{"formula": "Na5HBr3F", "sg": "Cm", "xc": "DFT (r2SCAN)", "mean distance between the Na site and its first-shell neighbors [Å]": 2.728}